Calculated properties

Sn2HfO4 (P42/mbc); r2SCAN meta-GGA; mean electron mass: 0.47 m_e
In4GaAs4P (Imm2, No. 44); MACE-MPA-0 (machine-learned potential); bulk modulus: 56 GPa
half-Heusler HfRhBi; DFT (PBEsol); bulk modulus: 140 GPa
ε-indium(II) selenide, +1.5% strain along [11-20], no Poisson relaxation; r2SCAN+D3(BJ); mean distance to the nearest neighbour: 2.648 Å; shortest distance from In to its first shell of neighbours: 2.647 Å; longest distance from In to its first shell of neighbours: 2.789 Å
Hf2In2N (R-3m, No. 166); r2SCAN+SOC; density of states within about 0.2 eV of the Fermi level: 0.353 states/eV per atom
BaInAlTe4 (P4/nbm, No. 125); DFT (PBEsol); lowest optical phonon at the zone centre (negative if imaginary): 27.84 cm⁻¹
InGaTe3 (P21/m, No. 11); r2SCAN+rVV10; volume: 34.1 Å³/atom
La3CoSn (Pm-3m, No. 221), -0.8% (111) biaxial strain; r2SCAN meta-GGA; lattice constant a: 5.264 Å; density: 6.767 g/cm³; mean distance to the nearest neighbour: 2.847 Å; shortest distance from La to its first shell of neighbours: 2.632 Å; longest distance from La to its first shell of neighbours: 2.632 Å; strain normal to the (111) plane: 0.478 %
Ag2CdGeS2Te2 (Fmm2, No. 42); DFT-LDA; volume: 25.9 Å³/atom
ZnPSeS2 (C2/m, No. 12); HSE06+D3; computed smallest direct gap: 3.197 eV
GeHfO3 (R3m); DFT (PBEsol); elastic Debye temperature: 360.3 K
InGaAl3P5 (R3m); PET-MAD-S 1.6 (machine-learned potential); volume: 21.5 Å³/atom
ordered Ta0.5Nb0.5As (Pc, No. 7); DFT (PBEsol); shear modulus (Hill average): 99.64 GPa; Young's modulus (Hill average): 253.3 GPa; highest zone-centre vibration of the computed cell: 294.5 cm⁻¹; energy of mixing from NbAs and TaAs in the I41md structure: -2.011 meV/atom; Poisson's ratio (Hill average): 0.271; longitudinal speed of sound in a polycrystal: 5.557 km/s
AgH4MoNS4 (I-4, No. 82); PET-OMAD-S+D3(BJ) (machine-learned potential); lowest optical phonon at the zone centre (negative if imaginary): -175.8 cm⁻¹
Ag2Cd2In2TeSe5 (P1); r2SCAN meta-GGA; energy of formation: -0.56 eV/atom
YPdHgGe2 (I-4m2, No. 119), in the unit cell of YPdZnGe2; PBEsol+SOC; computed band gap: 0.00 eV